DFT results

According to r2SCAN meta-GGA, Si substituting for Cu at the coincidence interface of Al-terminated θ-CuAl2(001) with Ti(0001) (most stable site, one solute atom per 1.08 nm², matched at 3:15 surface cells, rotated by 15°, Ti strained by 0.1% and -3.6%) (remark: an idealized interface, with no sites tried inside the Ti; the partner has distorted; the host has moments that may be an artifact; the interface was relaxed in a higher electronic state) has a distance from the Si solute to the nearest Ti atom of 2.50 Å, a distance from the Si solute to the nearest Al atom of 2.52 Å, a distance from the Si solute to the nearest Cu atom of 2.67 Å and a Voronoi volume VV of solute Si of 15.7 Å^3.